DFT results

According to rev-vdW-DF2, cyclo[CH(O)CHCHCHCH]* + O* → cyclo[CCH(O)CHCHCH]* + OH* on Ru(10$\bar{1}$5) (remark: not checked against measurements) has a Δ$_r$E for separately adsorbed species of 0.24 eV.
At the optB88-vdW//rev-vdW-DF2 level, CH$_3$CH$_2$C(O)CCCHCHC* dissociation into CH$_3$CH$_2$C(C)O* and CCHCHC* on Mo(321) (remark: not checked against measurements) shows a Δ$_r$E for separately adsorbed species of -0.50 eV.